Computed values

hexagonal NaAgTe (space group #194)
functional: r2SCAN
directional harmonic mean hole mass ⟨1/m_h*⟩⁻¹: 0.161 m_0

MgLi2SiTe4 (space group I-42m), +1% uniaxial strain along [100]
functional: PBEsol
E_strained − E_unstrained: 0.184 meV atom⁻¹
tension-positive uniaxial stress: 0.203 GPa